Computed values

According to DFT (r2SCAN), Va_S^{0} (site 2 of 3) in FeTa2S6 (C2/m) (relative to the pure elements, supercell of 27 atoms) (remark: doubtful: it includes the strain energy of another functional's geometry) has an energy of formation of 2.04 eV.
According to MACE-MPA-0 (machine-learned potential), Co2ZrGe2 (I4/mmm) has a VRH shear modulus G of 73.51 GPa, an E_Hill of 193.8 GPa, an elastic constant C11 of 234.1 GPa, an elastic constant C12 of 119.2 GPa, an elastic constant C13 of 156.3 GPa and an elastic constant C33 of 294.9 GPa.
At the DFT (r2SCAN) level, a neutral Zn interstitial in Ra2ZnBi2 (C2/c) (30-atom cell, from the pure elements) shows an energy of formation of 1.15 eV.
At the r2SCAN+rVV10 level, Ti4Nb2Ni9 (Cm) shows an E_form of -0.26 eV/atom.